Calculated properties

* ErNiSn (space group Pnma): r2SCAN interband part of Im ε(ω) at a photon energy of 0.5 eV 34, interband part of Im ε(ω) at a photon energy of 0.75 eV 18, interband part of Im ε(ω) at a photon energy of 1 eV 19, interband part of Im ε(ω) at a photon energy of 1.25 eV 19, interband part of Im ε(ω) at a photon energy of 1.5 eV 19, interband part of Im ε(ω) at a photon energy of 2 eV 15
* ScMo13P9 (space group P-6m2): r2SCAN interband part of Im ε(ω) at a photon energy of 0.5 eV 100, interband part of Im ε(ω) at a photon energy of 0.75 eV 53, interband part of Im ε(ω) at a photon energy of 1 eV 49, interband part of Im ε(ω) at a photon energy of 1.25 eV 44, interband part of Im ε(ω) at a photon energy of 1.5 eV 34, interband part of Im ε(ω) at a photon energy of 2 eV 25
* orthorhombic HfNiSi₂ (space group No. 71): r2SCAN interband part of Im ε(ω) at a photon energy of 0.5 eV 72, interband part of Im ε(ω) at a photon energy of 0.75 eV 50, interband part of Im ε(ω) at a photon energy of 1 eV 38, interband part of Im ε(ω) at a photon energy of 1.25 eV 27, interband part of Im ε(ω) at a photon energy of 1.5 eV 23, interband part of Im ε(ω) at a photon energy of 2 eV 19
* monoclinic Pt₃Zn₈ (space group No. 12): r2SCAN interband part of Im ε(ω) at a photon energy of 0.5 eV 62, interband part of Im ε(ω) at a photon energy of 0.75 eV 48, interband part of Im ε(ω) at a photon energy of 1 eV 40, interband part of Im ε(ω) at a photon energy of 1.25 eV 29, interband part of Im ε(ω) at a photon energy of 1.5 eV 17, interband part of Im ε(ω) at a photon energy of 2 eV 14
* rhombohedral PdPtBi₆ (space group No. 148): r²SCAN+rVV10 interband part of Im ε(ω) at a photon energy of 3 eV 12, interband part of Im ε(ω) at a photon energy of 5 eV 4.3
* tetragonal MnFe₃ (space group No. 139): r2SCAN interband part of Im ε(ω) at a photon energy of 3 eV 15, interband part of Im ε(ω) at a photon energy of 5 eV 6.2
* rhombohedral Ni₆ZnAl₈ (space group No. 148): r2SCAN interband part of Im ε(ω) at a photon energy of 3 eV 10, interband part of Im ε(ω) at a photon energy of 5 eV 9.8
* tetragonal NiPtAl (space group No. 107): r2SCAN interband part of Im ε(ω) at a photon energy of 3 eV 9.8, interband part of Im ε(ω) at a photon energy of 5 eV 6.6